Computed values

Within r2SCAN-D4//ωB97X-D3(BJ), gaseous Cu(acac)(NCMe) (name: (acetonitrile)(acetylacetonato)copper) (remark: not checked against measurements; the ion is at best metastable; a dipole-bound anion wouldn't show in this basis) is found to have an adiabatic electron affinity of 0.06 eV.

Within HISS, H at an interstitial site in amorphous In-Ga-Zn oxide (In:Ga:Zn = 3:1:1 at. ratio) (mean over sites) (remark: a learned potential made the glass; not checked against measurements; leaves out levels buried in the valence band, so may be too shallow; some of its traps are shallow in r2SCAN, and may ionise in a larger cell) is found to have a filled Kohn-Sham defect level relative to the conduction band minimum (charge -1, as a hydroxyl beside two trapped electrons) of -1.18 eV.